Relaxed structures from a DFT study of Ti substituting for Ni at the coincidence interface of NiAl(110) with two sheets of graphene

They can include metastable forms and reference structures, such as a clean host or a free molecule. Learned potentials proposed many of the starting structures, and made any amorphous part.

A slab (Al54C80Ni53Ti), relaxed in r2SCAN+rVV10 with the first 58 atoms held:
188
Lattice="8.5725 0 0 0 12.1234 0 0 0 30.2" pbc="T T F"
C 2.044 1.199 9.864
C 3.47 1.199 9.864
C 6.331 1.199 9.865
C 7.757 1.199 9.866
C 1.327 2.412 9.865
C 4.187 2.412 9.863
C 5.614 2.412 9.862
C 8.474 2.412 9.865
C 2.045 3.624 9.863
C 3.47 3.624 9.86
C 6.331 3.624 9.861
C 7.756 3.624 9.864
C 1.327 4.836 9.861
C 4.188 4.836 9.86
C 5.614 4.836 9.861
C 8.475 4.836 9.862
C 2.044 6.049 9.86
C 3.47 6.049 9.861
C 6.331 6.049 9.863
C 7.757 6.049 9.862
C 1.327 7.261 9.861
C 4.188 7.262 9.86
C 5.614 7.262 9.861
C 8.475 7.261 9.862
C 2.045 8.473 9.863
C 3.47 8.473 9.86
C 6.331 8.473 9.861
C 7.756 8.473 9.864
C 1.327 9.686 9.865
C 4.187 9.686 9.863
C 5.614 9.685 9.862
C 8.474 9.686 9.865
C 2.044 10.899 9.864
C 3.47 10.899 9.864
C 6.331 10.898 9.865
C 7.757 10.898 9.866
C 1.327 12.11 9.864
C 4.188 12.11 9.863
C 5.613 12.11 9.865
C 8.475 12.11 9.866
Al 0.838 2.009 13.417
Al 3.696 2.007 13.418
Al 6.553 2.006 13.42
Al 0.839 6.049 13.422
Al 3.695 6.049 13.416
Al 6.554 6.049 13.416
Al 0.838 10.088 13.417
Al 3.696 10.09 13.418
Al 6.553 10.091 13.42
Ni 2.267 4.027 13.597
Ni 5.124 4.03 13.598
Ni 7.98 4.028 13.596
Ni 2.267 8.07 13.597
Ni 5.124 8.068 13.598
Ni 7.98 8.07 13.596
Ni 2.263 12.11 13.598
Ni 5.123 12.11 13.597
Ni 7.985 12.11 13.596
C 0.651 1.126 6.491
C 3.512 1.126 6.491
C 4.937 1.126 6.491
C 7.798 1.126 6.491
C 1.369 2.338 6.49
C 2.794 2.338 6.49
C 5.655 2.338 6.49
C 7.08 2.338 6.49
C 0.651 3.55 6.489
C 3.512 3.551 6.489
C 4.937 3.55 6.489
C 7.798 3.551 6.49
C 1.369 4.763 6.489
C 2.794 4.763 6.488
C 5.655 4.763 6.489
C 7.08 4.763 6.489
C 0.651 5.975 6.488
C 3.512 5.975 6.488
C 4.937 5.975 6.488
C 7.798 5.975 6.489
C 1.369 7.188 6.488
C 2.794 7.187 6.488
C 5.655 7.188 6.489
C 7.08 7.188 6.489
C 0.651 8.4 6.489
C 3.512 8.4 6.489
C 4.937 8.4 6.489
C 7.798 8.4 6.489
C 1.369 9.612 6.49
C 2.794 9.612 6.49
C 5.655 9.612 6.49
C 7.08 9.612 6.49
C 0.651 10.825 6.491
C 3.512 10.825 6.491
C 4.937 10.825 6.491
C 7.798 10.825 6.491
C 1.369 12.037 6.491
C 2.794 12.037 6.491
C 5.655 12.037 6.491
C 7.08 12.037 6.491
Ni 2.266 2.008 15.529
Ni 5.123 2.008 15.534
Ni 7.983 2.007 15.534
Al 0.838 4.027 15.511
Al 3.694 4.027 15.512
Al 6.553 4.028 15.51
Ni 2.267 6.047 15.537
Ni 5.12 6.049 15.53
Ni 7.984 6.049 15.531
Al 0.838 8.069 15.512
Al 3.694 8.069 15.513
Al 6.553 8.07 15.511
Ni 2.266 10.092 15.537
Ni 5.12 10.09 15.531
Ni 7.986 10.09 15.531
Al 0.839 12.112 15.513
Al 3.693 12.112 15.512
Al 6.553 12.111 15.509
Al 0.841 2.009 17.541
Al 3.691 2.008 17.541
Al 6.553 2.008 17.543
Ni 2.266 4.042 17.536
Ni 5.123 4.028 17.522
Ni 7.982 4.028 17.523
Al 0.839 6.05 17.548
Al 6.552 6.049 17.527
Al 3.693 6.05 17.548
Ni 2.266 8.07 17.529
Ni 5.122 8.07 17.529
Ni 7.984 8.07 17.529
Al 0.84 10.09 17.548
Al 3.693 10.09 17.548
Al 6.553 10.091 17.527
Ni 2.266 12.098 17.536
Ni 5.123 12.113 17.522
Ni 7.982 12.112 17.522
Ni 5.149 6.04 19.545
Ni 7.954 6.039 19.545
Ni 5.151 10.102 19.545
Ni 7.956 10.101 19.544
Ni 2.266 2.009 19.565
Ni 5.119 2.008 19.569
Ni 7.986 2.009 19.569
Al 0.833 4.019 19.553
Al 3.7 4.02 19.553
Al 6.552 4.02 19.551
Ni 2.266 6.065 19.613
Al 0.82 8.07 19.557
Al 3.712 8.071 19.557
Al 6.553 8.07 19.574
Ni 2.266 10.076 19.613
Al 0.833 12.121 19.553
Al 3.7 12.121 19.553
Al 6.553 12.121 19.55
Ni 2.267 0 21.568
Ni 5.154 0.012 21.586
Ni 7.951 0.012 21.585
Al 0.836 2.009 21.595
Al 3.697 2.009 21.595
Al 6.552 2.009 21.583
Ni 2.265 4.018 21.568
Ni 5.154 4.006 21.585
Ni 7.951 4.006 21.586
Al 0.761 5.941 21.559
Al 3.77 5.941 21.559
Al 6.552 6.054 21.595
Ni 5.096 8.071 21.607
Ni 8.009 8.07 21.607
Al 6.553 10.087 21.595
Al 0.762 10.2 21.559
Al 3.772 10.2 21.558
Ti 2.266 8.071 21.895
Ni 2.266 2.009 23.51
Ni 5.144 2.008 23.511
Ni 7.962 2.009 23.511
Ni 5.11 6.044 23.516
Ni 7.995 6.043 23.517
Ni 2.263 6.143 23.483
Ni 2.27 9.998 23.483
Ni 5.109 10.098 23.517
Ni 7.996 10.097 23.516
Al 0.839 0.001 23.699
Al 3.695 0.001 23.701
Al 0.838 4.017 23.701
Al 3.694 4.017 23.7
Al 6.552 4.037 23.714
Al 6.553 8.071 23.713
Al 6.553 12.104 23.714
Al 0.681 8.07 24.046
Al 3.852 8.07 24.045

A slab (Al54C80Ni53Ti), relaxed in r2SCAN+rVV10 with the first 58 atoms held:
188
Lattice="8.5725 0 0 0 12.1234 0 0 0 30.2" pbc="T T F"
C 2.044 1.199 9.864
C 3.47 1.199 9.864
C 6.331 1.199 9.865
C 7.757 1.199 9.866
C 1.327 2.412 9.865
C 4.187 2.412 9.863
C 5.614 2.412 9.862
C 8.474 2.412 9.865
C 2.045 3.624 9.863
C 3.47 3.624 9.86
C 6.331 3.624 9.861
C 7.756 3.624 9.864
C 1.327 4.836 9.861
C 4.188 4.836 9.86
C 5.614 4.836 9.861
C 8.475 4.836 9.862
C 2.044 6.049 9.86
C 3.47 6.049 9.861
C 6.331 6.049 9.863
C 7.757 6.049 9.862
C 1.327 7.261 9.861
C 4.188 7.262 9.86
C 5.614 7.262 9.861
C 8.475 7.261 9.862
C 2.045 8.473 9.863
C 3.47 8.473 9.86
C 6.331 8.473 9.861
C 7.756 8.473 9.864
C 1.327 9.686 9.865
C 4.187 9.686 9.863
C 5.614 9.685 9.862
C 8.474 9.686 9.865
C 2.044 10.899 9.864
C 3.47 10.899 9.864
C 6.331 10.898 9.865
C 7.757 10.898 9.866
C 1.327 12.11 9.864
C 4.188 12.11 9.863
C 5.613 12.11 9.865
C 8.475 12.11 9.866
Al 0.838 2.009 13.417
Al 3.696 2.007 13.418
Al 6.553 2.006 13.42
Al 0.839 6.049 13.422
Al 3.695 6.049 13.416
Al 6.554 6.049 13.416
Al 0.838 10.088 13.417
Al 3.696 10.09 13.418
Al 6.553 10.091 13.42
Ni 2.267 4.027 13.597
Ni 5.124 4.03 13.598
Ni 7.98 4.028 13.596
Ni 2.267 8.07 13.597
Ni 5.124 8.068 13.598
Ni 7.98 8.07 13.596
Ni 2.263 12.11 13.598
Ni 5.123 12.11 13.597
Ni 7.985 12.11 13.596
Ti 6.308 6.077 4.899
C 1.312 0.015 6.459
C 2.733 0.016 6.458
C 5.599 0.016 6.459
C 7.02 0.015 6.459
C 0.593 1.224 6.466
C 3.452 1.226 6.466
C 4.877 1.226 6.466
C 7.741 1.224 6.468
C 1.309 2.434 6.481
C 2.735 2.435 6.482
C 5.593 2.433 6.489
C 7.026 2.432 6.488
C 0.591 3.642 6.505
C 3.451 3.643 6.512
C 4.867 3.636 6.522
C 7.751 3.634 6.508
C 1.315 4.864 6.526
C 2.728 4.863 6.532
C 0.608 6.077 6.545
C 3.437 6.077 6.545
C 1.318 7.291 6.531
C 2.731 7.291 6.524
C 5.592 7.302 6.55
C 0.594 8.511 6.511
C 3.455 8.513 6.501
C 4.867 8.521 6.501
C 7.751 8.518 6.521
C 1.311 9.72 6.482
C 2.737 9.721 6.478
C 5.592 9.723 6.484
C 7.025 9.722 6.487
C 0.594 10.929 6.466
C 3.453 10.93 6.463
C 4.877 10.93 6.464
C 7.741 10.928 6.466
C 5.585 4.853 6.604
C 7.026 4.853 6.559
C 4.862 6.073 6.6
C 7.756 6.082 6.599
C 7.033 7.302 6.603
Ni 2.266 2.005 15.53
Ni 5.124 2.008 15.53
Ni 7.981 2.008 15.53
Al 0.838 4.029 15.51
Al 3.694 4.029 15.511
Al 6.553 4.03 15.512
Ni 2.267 6.049 15.542
Ni 5.123 6.049 15.542
Ni 7.981 6.049 15.542
Al 0.838 8.068 15.51
Al 3.695 8.069 15.511
Al 6.553 8.068 15.512
Ni 2.266 10.092 15.53
Ni 5.124 10.09 15.53
Ni 7.981 10.089 15.53
Al 0.837 12.11 15.512
Al 3.695 12.111 15.511
Al 6.553 12.11 15.51
Al 0.836 2.007 17.54
Al 3.697 2.007 17.54
Al 6.553 2.01 17.54
Ni 2.266 4.025 17.523
Ni 5.119 4.031 17.523
Ni 7.986 4.031 17.523
Ni 2.266 8.072 17.523
Ni 5.119 8.066 17.523
Ni 7.986 8.066 17.523
Al 0.836 10.09 17.54
Al 3.697 10.09 17.54
Al 6.553 10.087 17.54
Ni 2.266 12.11 17.534
Ni 5.127 12.11 17.523
Ni 7.978 12.11 17.524
Al 0.847 6.049 17.559
Al 3.686 6.049 17.559
Al 6.552 6.049 17.558
Al 6.553 4.033 19.544
Al 6.553 8.064 19.544
Ni 2.266 2.008 19.56
Ni 5.125 2.01 19.567
Ni 7.98 2.009 19.567
Al 0.838 4.029 19.554
Al 3.694 4.029 19.554
Ni 2.266 6.049 19.639
Ni 5.097 6.048 19.587
Ni 8.008 6.049 19.587
Al 0.839 8.069 19.554
Al 3.694 8.069 19.554
Ni 2.266 10.089 19.561
Ni 5.125 10.088 19.567
Ni 7.98 10.088 19.567
Al 0.836 12.11 19.556
Al 3.697 12.11 19.556
Al 6.552 12.11 19.552
Al 6.553 6.049 21.543
Al 0.836 2.002 21.579
Al 3.697 2.001 21.579
Al 6.552 2.013 21.578
Ni 2.266 4.01 21.55
Ni 5.127 4.037 21.556
Ni 7.978 4.036 21.555
Ni 2.266 8.088 21.55
Ni 5.127 8.061 21.555
Ni 7.978 8.061 21.556
Al 0.836 10.096 21.579
Al 3.697 10.095 21.579
Al 6.553 10.084 21.578
Ni 2.266 12.11 21.573
Ni 5.128 12.11 21.565
Ni 7.977 12.111 21.565
Al 0.876 6.048 21.682
Al 3.657 6.049 21.682
Ni 5.131 1.994 23.489
Ni 7.974 1.994 23.489
Ni 2.266 2.065 23.501
Ni 5.209 6.048 23.473
Ni 7.896 6.049 23.473
Ni 2.266 10.032 23.501
Ni 5.131 10.103 23.489
Ni 7.974 10.103 23.489
Al 0.803 4.041 23.635
Al 3.73 4.04 23.635
Al 0.803 8.057 23.635
Al 3.729 8.056 23.635
Al 6.553 4.008 23.71
Al 6.552 8.089 23.71
Al 0.855 12.11 23.682
Al 3.678 12.111 23.682
Al 6.553 12.11 23.689

A slab (Al54C80Ni53Ti, net moment 1.6 μB), relaxed in r2SCAN+rVV10 with the first 58 atoms held:
188
Lattice="8.5725 0 0 0 12.1234 0 0 0 30.2" pbc="T T F"
C 2.044 1.199 9.864
C 3.47 1.199 9.864
C 6.331 1.199 9.865
C 7.757 1.199 9.866
C 1.327 2.412 9.865
C 4.187 2.412 9.863
C 5.614 2.412 9.862
C 8.474 2.412 9.865
C 2.045 3.624 9.863
C 3.47 3.624 9.86
C 6.331 3.624 9.861
C 7.756 3.624 9.864
C 1.327 4.836 9.861
C 4.188 4.836 9.86
C 5.614 4.836 9.861
C 8.475 4.836 9.862
C 2.044 6.049 9.86
C 3.47 6.049 9.861
C 6.331 6.049 9.863
C 7.757 6.049 9.862
C 1.327 7.261 9.861
C 4.188 7.262 9.86
C 5.614 7.262 9.861
C 8.475 7.261 9.862
C 2.045 8.473 9.863
C 3.47 8.473 9.86
C 6.331 8.473 9.861
C 7.756 8.473 9.864
C 1.327 9.686 9.865
C 4.187 9.686 9.863
C 5.614 9.685 9.862
C 8.474 9.686 9.865
C 2.044 10.899 9.864
C 3.47 10.899 9.864
C 6.331 10.898 9.865
C 7.757 10.898 9.866
C 1.327 12.11 9.864
C 4.188 12.11 9.863
C 5.613 12.11 9.865
C 8.475 12.11 9.866
Al 0.838 2.009 13.417
Al 3.696 2.007 13.418
Al 6.553 2.006 13.42
Al 0.839 6.049 13.422
Al 3.695 6.049 13.416
Al 6.554 6.049 13.416
Al 0.838 10.088 13.417
Al 3.696 10.09 13.418
Al 6.553 10.091 13.42
Ni 2.267 4.027 13.597
Ni 5.124 4.03 13.598
Ni 7.98 4.028 13.596
Ni 2.267 8.07 13.597
Ni 5.124 8.068 13.598
Ni 7.98 8.07 13.596
Ni 2.263 12.11 13.598
Ni 5.123 12.11 13.597
Ni 7.985 12.11 13.596
C 0.625 1.185 6.497
C 3.486 1.186 6.496
C 4.911 1.185 6.496
C 7.773 1.186 6.497
C 1.343 2.398 6.496
C 2.768 2.398 6.496
C 5.629 2.398 6.496
C 7.054 2.398 6.496
C 0.625 3.61 6.495
C 3.486 3.61 6.495
C 4.911 3.61 6.495
C 7.773 3.61 6.495
C 1.343 4.823 6.495
C 2.768 4.822 6.494
C 5.629 4.823 6.495
C 7.054 4.822 6.495
C 0.625 6.035 6.494
C 3.486 6.035 6.494
C 4.911 6.035 6.494
C 7.773 6.035 6.495
C 1.343 7.247 6.495
C 2.768 7.247 6.494
C 5.629 7.247 6.495
C 7.054 7.247 6.495
C 0.625 8.459 6.495
C 3.486 8.46 6.495
C 4.911 8.459 6.495
C 7.773 8.46 6.495
C 1.343 9.672 6.496
C 2.768 9.672 6.496
C 5.629 9.672 6.496
C 7.054 9.672 6.496
C 0.625 10.884 6.496
C 3.486 10.884 6.496
C 4.911 10.884 6.496
C 7.773 10.884 6.497
C 1.343 12.097 6.497
C 2.768 12.096 6.497
C 5.629 12.097 6.497
C 7.054 12.096 6.497
Ni 2.266 2.009 15.528
Ni 5.123 2.008 15.53
Ni 7.982 2.008 15.529
Al 0.837 4.031 15.512
Al 3.695 4.03 15.513
Al 6.553 4.029 15.515
Ni 2.267 6.049 15.544
Ni 5.125 6.049 15.541
Ni 7.98 6.049 15.541
Al 0.837 8.067 15.512
Al 3.695 8.067 15.513
Al 6.553 8.068 15.515
Ni 2.266 10.089 15.528
Ni 5.123 10.09 15.53
Ni 7.983 10.09 15.53
Al 0.839 12.11 15.507
Al 3.693 12.111 15.506
Al 6.553 12.111 15.507
Al 0.841 2.011 17.537
Al 3.691 2.011 17.537
Al 6.553 2.01 17.535
Ni 2.266 4.031 17.53
Ni 5.119 4.028 17.531
Ni 7.986 4.029 17.53
Ni 2.266 8.067 17.53
Ni 5.12 8.069 17.53
Ni 7.986 8.069 17.531
Al 0.842 10.087 17.537
Al 3.691 10.087 17.537
Al 6.553 10.089 17.535
Ni 2.266 12.111 17.517
Ni 5.118 12.111 17.512
Ni 7.987 12.111 17.513
Al 0.836 6.049 17.559
Al 3.697 6.049 17.559
Al 6.552 6.049 17.559
Al 0.842 12.111 19.544
Al 3.691 12.111 19.544
Al 6.552 12.111 19.528
Ni 2.266 2.017 19.568
Ni 5.116 2.006 19.551
Ni 7.99 2.006 19.551
Al 0.844 4.032 19.572
Al 3.688 4.032 19.572
Al 6.553 4.031 19.55
Ni 2.266 6.049 19.589
Ni 5.119 6.05 19.603
Ni 7.986 6.048 19.603
Al 0.844 8.066 19.572
Al 3.689 8.066 19.572
Al 6.553 8.067 19.55
Ni 2.267 10.081 19.568
Ni 5.115 10.092 19.551
Ni 7.99 10.092 19.551
Al 6.552 2.007 21.535
Al 6.553 10.091 21.535
Ni 5.132 12.111 21.541
Ni 7.973 12.111 21.541
Al 0.836 2.004 21.575
Al 3.697 2.003 21.575
Ni 2.265 4.038 21.631
Ni 5.138 4.029 21.564
Ni 7.967 4.029 21.564
Al 0.848 6.049 21.624
Al 3.684 6.049 21.624
Al 6.553 6.049 21.63
Ni 2.267 8.06 21.631
Ni 5.138 8.07 21.564
Ni 7.967 8.069 21.564
Al 0.836 10.095 21.575
Al 3.697 10.095 21.575
Ni 2.266 12.111 21.552
Ni 2.267 1.987 23.496
Ni 5.178 1.964 23.462
Ni 7.927 1.965 23.461
Ni 2.265 10.112 23.496
Ni 5.178 10.134 23.461
Ni 7.928 10.135 23.462
Ni 5.075 6.048 23.553
Ni 8.031 6.05 23.553
Al 0.742 3.896 23.699
Al 3.791 3.896 23.696
Al 6.553 4.028 23.691
Al 6.552 8.07 23.691
Al 0.742 8.202 23.696
Al 3.79 8.202 23.699
Al 0.832 12.111 23.663
Al 3.7 12.11 23.663
Al 6.553 12.111 23.703
Ti 2.266 6.049 24.011

A slab (Al54C80Ni53Ti, net moment 3.3 μB), relaxed in r2SCAN+rVV10 with the first 58 atoms held:
188
Lattice="8.5725 0 0 0 12.1234 0 0 0 30.2" pbc="T T F"
C 2.044 1.199 9.864
C 3.47 1.199 9.864
C 6.331 1.199 9.865
C 7.757 1.199 9.866
C 1.327 2.412 9.865
C 4.187 2.412 9.863
C 5.614 2.412 9.862
C 8.474 2.412 9.865
C 2.045 3.624 9.863
C 3.47 3.624 9.86
C 6.331 3.624 9.861
C 7.756 3.624 9.864
C 1.327 4.836 9.861
C 4.188 4.836 9.86
C 5.614 4.836 9.861
C 8.475 4.836 9.862
C 2.044 6.049 9.86
C 3.47 6.049 9.861
C 6.331 6.049 9.863
C 7.757 6.049 9.862
C 1.327 7.261 9.861
C 4.188 7.262 9.86
C 5.614 7.262 9.861
C 8.475 7.261 9.862
C 2.045 8.473 9.863
C 3.47 8.473 9.86
C 6.331 8.473 9.861
C 7.756 8.473 9.864
C 1.327 9.686 9.865
C 4.187 9.686 9.863
C 5.614 9.685 9.862
C 8.474 9.686 9.865
C 2.044 10.899 9.864
C 3.47 10.899 9.864
C 6.331 10.898 9.865
C 7.757 10.898 9.866
C 1.327 12.11 9.864
C 4.188 12.11 9.863
C 5.613 12.11 9.865
C 8.475 12.11 9.866
Al 0.838 2.009 13.417
Al 3.696 2.007 13.418
Al 6.553 2.006 13.42
Al 0.839 6.049 13.422
Al 3.695 6.049 13.416
Al 6.554 6.049 13.416
Al 0.838 10.088 13.417
Al 3.696 10.09 13.418
Al 6.553 10.091 13.42
Ni 2.267 4.027 13.597
Ni 5.124 4.03 13.598
Ni 7.98 4.028 13.596
Ni 2.267 8.07 13.597
Ni 5.124 8.068 13.598
Ni 7.98 8.07 13.596
Ni 2.263 12.11 13.598
Ni 5.123 12.11 13.597
Ni 7.985 12.11 13.596
Ti 6.327 6.09 4.656
C 1.331 0.027 6.493
C 2.753 0.028 6.493
C 5.617 0.027 6.495
C 7.04 0.028 6.495
C 0.612 1.238 6.496
C 3.472 1.238 6.495
C 4.897 1.238 6.497
C 7.76 1.237 6.497
C 1.329 2.448 6.501
C 2.755 2.449 6.5
C 5.614 2.447 6.504
C 7.043 2.447 6.505
C 0.612 3.659 6.509
C 3.472 3.658 6.508
C 4.89 3.652 6.51
C 7.766 3.651 6.511
C 1.332 4.876 6.514
C 2.751 4.876 6.514
C 5.611 4.868 6.532
C 7.045 4.868 6.533
C 0.623 6.089 6.516
C 3.46 6.089 6.517
C 4.888 6.089 6.533
C 7.767 6.089 6.532
C 1.332 7.302 6.514
C 2.751 7.303 6.514
C 5.611 7.31 6.533
C 7.045 7.311 6.533
C 0.612 8.52 6.509
C 3.472 8.52 6.509
C 4.89 8.527 6.51
C 7.766 8.527 6.511
C 1.329 9.73 6.501
C 2.754 9.73 6.5
C 5.613 9.732 6.505
C 7.043 9.732 6.505
C 0.612 10.94 6.496
C 3.472 10.94 6.496
C 4.897 10.941 6.497
C 7.76 10.941 6.498
Ni 2.266 2.005 15.53
Ni 5.124 2.008 15.53
Ni 7.981 2.008 15.53
Al 0.838 4.029 15.51
Al 3.694 4.029 15.511
Al 6.553 4.03 15.512
Ni 2.267 6.049 15.541
Ni 5.123 6.049 15.542
Ni 7.981 6.049 15.542
Al 0.838 8.068 15.51
Al 3.695 8.069 15.511
Al 6.553 8.067 15.512
Ni 2.266 10.092 15.53
Ni 5.124 10.09 15.53
Ni 7.981 10.089 15.53
Al 0.837 12.11 15.513
Al 3.695 12.111 15.511
Al 6.553 12.11 15.51
Al 0.836 2.007 17.54
Al 3.697 2.007 17.54
Al 6.553 2.01 17.54
Ni 2.266 4.026 17.523
Ni 5.12 4.031 17.523
Ni 7.986 4.031 17.523
Ni 2.266 8.072 17.523
Ni 5.119 8.066 17.523
Ni 7.986 8.066 17.523
Al 0.836 10.09 17.54
Al 3.696 10.09 17.54
Al 6.553 10.087 17.54
Ni 2.266 12.11 17.534
Ni 5.127 12.11 17.523
Ni 7.978 12.11 17.524
Al 0.847 6.049 17.559
Al 3.686 6.049 17.559
Al 6.552 6.049 17.558
Al 6.553 4.033 19.544
Al 6.553 8.064 19.544
Ni 2.266 2.008 19.561
Ni 5.125 2.01 19.566
Ni 7.98 2.009 19.567
Al 0.838 4.029 19.554
Al 3.694 4.029 19.554
Ni 2.266 6.049 19.639
Ni 5.098 6.048 19.587
Ni 8.008 6.049 19.587
Al 0.839 8.069 19.554
Al 3.694 8.069 19.554
Ni 2.266 10.089 19.561
Ni 5.125 10.088 19.567
Ni 7.98 10.088 19.567
Al 0.836 12.11 19.556
Al 3.697 12.11 19.556
Al 6.552 12.11 19.552
Ni 2.266 4.01 21.55
Al 6.553 6.049 21.542
Ni 2.266 8.088 21.55
Al 0.836 2.002 21.579
Al 3.697 2.001 21.579
Al 6.552 2.013 21.578
Ni 5.127 4.037 21.556
Ni 7.978 4.036 21.555
Ni 5.127 8.061 21.555
Ni 7.978 8.061 21.556
Al 0.836 10.096 21.579
Al 3.697 10.095 21.579
Al 6.553 10.084 21.578
Ni 2.266 12.11 21.573
Ni 5.128 12.11 21.565
Ni 7.977 12.111 21.565
Al 0.876 6.048 21.682
Al 3.657 6.049 21.682
Ni 5.132 1.994 23.489
Ni 7.974 1.994 23.489
Ni 2.266 2.065 23.501
Ni 5.209 6.048 23.473
Ni 7.896 6.049 23.473
Ni 2.266 10.032 23.501
Ni 5.131 10.103 23.489
Ni 7.973 10.103 23.489
Al 0.803 4.041 23.635
Al 3.729 4.04 23.635
Al 0.803 8.057 23.635
Al 3.729 8.056 23.635
Al 6.553 4.008 23.71
Al 6.552 8.089 23.71
Al 0.855 12.11 23.682
Al 3.678 12.111 23.682
Al 6.552 12.11 23.689
